First-principles data

When the gas-phase dissociation S(OtBu)2⁺ → S(OtBu) + OtBu⁺ (rearranged) is calculated with ωB97M-V//ωB97X-D3(BJ) (remark: not checked against measurements), the dissociation energy D_0 is 1.17 eV.

When the gas-phase dissociation BH(tBu)2⁻ → B(tBu)2 + H⁻ is calculated with ωB97M-V//ωB97X-D3(BJ) (remark: not checked against measurements; more diffuse functions might bind the anion more; the ion is at best metastable), the dissociation energy D_0 is 3.35 eV.

When the gas-phase dissociation Si(GeH3)(NMe2)3⁺ → Si(NMe2)3 + GeH3⁺ is calculated with ωB97M-V//ωB97X-D3(BJ) (remark: not checked against measurements), the dissociation energy D_0 is 3.73 eV.

When the gas-phase dissociation V(OH)(OEt)3⁺ → V(OEt)3 + OH⁺ is calculated with ωB97M-V//ωB97X-D3(BJ) (remark: not checked against measurements), the dissociation energy D_0 is 9.78 eV.